DFT results

HSE predicts that In3GaAl3P7 (R3m) (+1% biaxial strain in the (0001) plane) has a strain along the (0001) plane normal of -0.521 %. r²SCAN gives CaLaPd2As2 (P-3m1) (-1.5% biaxial strain in the (0001) plane) a strain along the (0001) plane normal of 1.106 %. GGA-PBEsol predicts that D019 Fe3Ge (P63/mmc) (-2.4% biaxial strain in the (0001) plane) has a strain along the (0001) plane normal of 1.608 %. GGA-PBEsol predicts that Fe2Co3Ga (P-3m1) (+1% biaxial strain in the (0001) plane) has a strain along the (0001) plane normal of -0.528 %.